Calculated properties

intermetallic TbMgCo4 (F-43m) by DFT-r2SCAN => energy of the lowest non-altermagnetic order relative to the lowest altermagnetic order -237.0 meV per magnetic atom
σ-nickel pyrophosphate by r²SCAN+U => energy of the lowest non-altermagnetic order relative to the lowest altermagnetic order -3.1 meV per magnetic atom